{"compound": "Mg₃Pd₂Cu", "space_group": "P4/mmm", "method": "DFT-r2SCAN", "ρph(300 K) in the ab plane [μΩ·cm]": 5.983, "ρph(300 K) along c [μΩ·cm]": 5.354, "electron-phonon coupling parameter": 0.255, "electronic MFP λe (T = 300 K) [nm]": 19.62}
{"compound": "AgNiIn₃", "space_group": "P3m1", "method": "DFT-r2SCAN", "ρph(300 K) in the ab plane [μΩ·cm]": 9.023, "ρph(300 K) along c [μΩ·cm]": 13.96, "electron-phonon coupling parameter": 0.235, "electronic MFP λe (T = 300 K) [nm]": 17.26}
{"compound": "CaPdSiN", "space_group": "P4/nmm", "method": "DFT-r2SCAN", "ρph(300 K) in the ab plane [μΩ·cm]": 22.72, "ρph(300 K) along c [μΩ·cm]": 50.97, "electron-phonon coupling parameter": 0.384, "electronic MFP λe (T = 300 K) [nm]": 10.05}
{"compound": "VWRuC", "space_group": "P6̄m2", "method": "DFT-r2SCAN", "ρph(300 K) in the ab plane [μΩ·cm]": 33.72, "ρph(300 K) along c [μΩ·cm]": 41.12, "electron-phonon coupling parameter": 0.646, "electronic MFP λe (T = 300 K) [nm]": 3.151}
{"compound": "Cu₂As", "space_group": "P4/nmm", "method": "DFT-PBEsol", "ρph(300 K) in the ab plane [μΩ·cm]": 11.84, "ρph(300 K) along c [μΩ·cm]": 15.43, "electron-phonon coupling parameter": 0.426, "electronic MFP λe (T = 300 K) [nm]": 8.204}
{"compound": "TiTa3N4", "space_group": "P-6m2", "method": "DFT-r2SCAN", "ρph(300 K) in the ab plane [μΩ·cm]": 39.67, "ρph(300 K) along c [μΩ·cm]": 474.0, "electron-phonon coupling parameter": 0.616, "electronic MFP λe (T = 300 K) [nm]": 3.445}
{"compound": "BaGa₄Si₃", "space_group": "P4/mmm", "system": "keeping the BaGa₄Al₃ lattice", "method": "DFT-r2SCAN", "ρph(300 K) in the ab plane [μΩ·cm]": 27.26, "ρph(300 K) along c [μΩ·cm]": 68.55, "electron-phonon coupling parameter": 0.942, "electronic MFP λe (T = 300 K) [nm]": 4.729}
{"compound": "HfRh₂Cu", "space_group": "P4/mmm", "method": "DFT-r2SCAN", "ρph(300 K) in the ab plane [μΩ·cm]": 19.27, "ρph(300 K) along c [μΩ·cm]": 28.34, "electron-phonon coupling parameter": 0.331, "electronic MFP λe (T = 300 K) [nm]": 6.977}
{"compound": "TaZr₃Mo₃Al", "space_group": "R3", "method": "DFT-PBEsol", "remark": "doubtful", "ρph(300 K) in the ab plane [μΩ·cm]": 120.1, "ρph(300 K) along c [μΩ·cm]": 153.5, "electron-phonon coupling parameter": 0.934, "electronic MFP λe (T = 300 K) [nm]": 1.315}
{"compound": "ScAl₂", "space_group": "P6/mmm", "method": "DFT-PBEsol", "ρph(300 K) in the ab plane [μΩ·cm]": 16.85, "ρph(300 K) along c [μΩ·cm]": 8.845, "electron-phonon coupling parameter": 0.208, "electronic MFP λe (T = 300 K) [nm]": 13.11}
{"compound": "Ti₄NiZn", "space_group": "P4/mmm", "method": "DFT-r2SCAN", "ρph(300 K) in the ab plane [μΩ·cm]": 38.25, "ρph(300 K) along c [μΩ·cm]": 77.93, "electron-phonon coupling parameter": 0.444, "electronic MFP λe (T = 300 K) [nm]": 3.442}
{"compound": "LuScSe2", "space_group": "R3m", "method": "DFT-r2SCAN", "remark": "doubtful", "ρph(300 K) in the ab plane [μΩ·cm]": 47.77, "ρph(300 K) along c [μΩ·cm]": 77.28, "electron-phonon coupling parameter": 0.190, "electronic MFP λe (T = 300 K) [nm]": 8.620}
{"compound": "BaRhIrAl₂", "space_group": "I4̄m2", "method": "DFT-r2SCAN", "ρph(300 K) in the ab plane [μΩ·cm]": 23.34, "ρph(300 K) along c [μΩ·cm]": 27.14, "electron-phonon coupling parameter": 0.105, "electronic MFP λe (T = 300 K) [nm]": 31.99}
{"compound": "Zr₄AuInN₂", "space_group": "P6̄m2", "method": "DFT-r2SCAN", "ρph(300 K) in the ab plane [μΩ·cm]": 31.93, "ρph(300 K) along c [μΩ·cm]": 91.82, "electron-phonon coupling parameter": 0.454, "electronic MFP λe (T = 300 K) [nm]": 5.418}
{"compound": "TaNiP", "space_group": "P6₃/mmc", "method": "DFT-r2SCAN", "ρph(300 K) in the ab plane [μΩ·cm]": 88.64, "ρph(300 K) along c [μΩ·cm]": 97.36, "electron-phonon coupling parameter": 0.456, "electronic MFP λe (T = 300 K) [nm]": 3.548}
{"compound": "CaPdAl", "space_group": "P4/nmm", "method": "DFT-PBEsol", "ρph(300 K) in the ab plane [μΩ·cm]": 9.995, "ρph(300 K) along c [μΩ·cm]": 40.55, "electron-phonon coupling parameter": 0.327, "electronic MFP λe (T = 300 K) [nm]": 9.509}
{"compound": "Zr₅NbC₂N₄", "space_group": "P6̄m2", "method": "DFT-r2SCAN", "ρph(300 K) in the ab plane [μΩ·cm]": 29.82, "ρph(300 K) along c [μΩ·cm]": 33.24, "electron-phonon coupling parameter": 0.299, "electronic MFP λe (T = 300 K) [nm]": 8.875}
{"compound": "Mg₃Ca", "space_group": "I4/mmm", "method": "DFT-PBEsol", "ρph(300 K) in the ab plane [μΩ·cm]": 10.19, "ρph(300 K) along c [μΩ·cm]": 13.66, "electron-phonon coupling parameter": 0.314, "electronic MFP λe (T = 300 K) [nm]": 10.99}
{"compound": "PtAg₃", "space_group": "P6₃/mmc", "method": "DFT-r2SCAN", "ρph(300 K) in the ab plane [μΩ·cm]": 3.178, "ρph(300 K) along c [μΩ·cm]": 2.354, "electron-phonon coupling parameter": 0.110, "electronic MFP λe (T = 300 K) [nm]": 42.25}
{"compound": "SrLaCu₂As₂", "space_group": "P3̄m1", "method": "DFT-r2SCAN", "ρph(300 K) in the ab plane [μΩ·cm]": 54.48, "ρph(300 K) along c [μΩ·cm]": 766.5, "electron-phonon coupling parameter": 0.395, "electronic MFP λe (T = 300 K) [nm]": 4.215}
{"compound": "MgY₂Al₇", "space_group": "P4̄m2", "method": "DFT-r2SCAN", "ρph(300 K) in the ab plane [μΩ·cm]": 41.50, "ρph(300 K) along c [μΩ·cm]": 34.22, "electron-phonon coupling parameter": 0.554, "electronic MFP λe (T = 300 K) [nm]": 5.088}
{"compound": "TiRu", "space_group": "P4/mmm", "method": "DFT-r2SCAN", "ρph(300 K) in the ab plane [μΩ·cm]": 5.287, "ρph(300 K) along c [μΩ·cm]": 5.290, "electron-phonon coupling parameter": 0.130, "electronic MFP λe (T = 300 K) [nm]": 37.18}
{"compound": "HfNbCSn", "space_group": "P6̄m2", "system": "keeping the VNbCSn lattice", "method": "DFT-r2SCAN", "ρph(300 K) in the ab plane [μΩ·cm]": 28.57, "ρph(300 K) along c [μΩ·cm]": 56.12, "electron-phonon coupling parameter": 1.013, "electronic MFP λe (T = 300 K) [nm]": 4.554}
{"compound": "Ni₆InSb", "space_group": "P6̄m2", "method": "DFT-r2SCAN", "ρph(300 K) in the ab plane [μΩ·cm]": 19.81, "ρph(300 K) along c [μΩ·cm]": 9.434, "electron-phonon coupling parameter": 0.184, "electronic MFP λe (T = 300 K) [nm]": 10.22}
{"compound": "Ti₄GaGeN₂", "space_group": "P6̄m2", "method": "DFT-r2SCAN", "ρph(300 K) in the ab plane [μΩ·cm]": 20.79, "ρph(300 K) along c [μΩ·cm]": 46.03, "electron-phonon coupling parameter": 0.370, "electronic MFP λe (T = 300 K) [nm]": 5.824}
{"compound": "AgLaPt", "space_group": "P4/nmm", "method": "DFT-r2SCAN", "ρph(300 K) in the ab plane [μΩ·cm]": 17.19, "ρph(300 K) along c [μΩ·cm]": 21.07, "electron-phonon coupling parameter": 0.308, "electronic MFP λe (T = 300 K) [nm]": 9.916}
{"compound": "Ru₅Ni", "space_group": "P6̄m2", "method": "DFT-r2SCAN", "ρph(300 K) in the ab plane [μΩ·cm]": 10.14, "ρph(300 K) along c [μΩ·cm]": 13.93, "electron-phonon coupling parameter": 0.473, "electronic MFP λe (T = 300 K) [nm]": 5.695}
{"compound": "TiCo₂ZnGe₂", "space_group": "P3̄m1", "method": "DFT-r2SCAN", "ρph(300 K) in the ab plane [μΩ·cm]": 35.24, "ρph(300 K) along c [μΩ·cm]": 32.27, "electron-phonon coupling parameter": 0.344, "electronic MFP λe (T = 300 K) [nm]": 4.842}
{"compound": "TaZrVN3", "space_group": "P3", "method": "DFT-r2SCAN", "ρph(300 K) in the ab plane [μΩ·cm]": 51.72, "ρph(300 K) along c [μΩ·cm]": 91.11, "electron-phonon coupling parameter": 0.396, "electronic MFP λe (T = 300 K) [nm]": 5.055}
{"compound": "TaZn₃", "space_group": "P6̄m2", "system": "keeping the TaAu₃ lattice", "method": "DFT-r2SCAN", "ρph(300 K) in the ab plane [μΩ·cm]": 30.68, "ρph(300 K) along c [μΩ·cm]": 88.44, "electron-phonon coupling parameter": 1.241, "electronic MFP λe (T = 300 K) [nm]": 3.998}
{"compound": "Ti₂NbSb", "space_group": "P4/mmm", "method": "DFT-r2SCAN", "ρph(300 K) in the ab plane [μΩ·cm]": 31.01, "ρph(300 K) along c [μΩ·cm]": 21.37, "electron-phonon coupling parameter": 0.321, "electronic MFP λe (T = 300 K) [nm]": 5.388}
{"compound": "BaMg₄Ge₂Si", "space_group": "P4/mmm", "method": "DFT-PBEsol", "remark": "doubtful", "ρph(300 K) in the ab plane [μΩ·cm]": 62.69, "ρph(300 K) along c [μΩ·cm]": 83.10, "electron-phonon coupling parameter": 0.294, "electronic MFP λe (T = 300 K) [nm]": 12.00}